Calculated properties

Crystal, Space group, Case, Functional, Result
NbCoMo₄, Cmmm, -, r2SCAN+rVV10, density of states within about 0.2 eV of the Fermi level 0.815 states/eV per atom; spin polarisation near the Fermi level 15.22 %; largest spin moment on one atom 1.920 μB
Mo₃Al₅, Cmmm, at the lattice parameters of Ta₃Al₅, WC, density of states within about 0.2 eV of the Fermi level 0.819 states/eV per atom
MoPtNi₂, I4/mmm, -, LAK, density of states within about 0.2 eV of the Fermi level 0.739 states/eV per atom; mean Fermi velocity 3.656 10⁵ m/s
Ti₂Ni₃, C2/m, at the lattice parameters of Ti₂Pt₃, AM05+SOC, density of states within about 0.2 eV of the Fermi level 1.171 states/eV per atom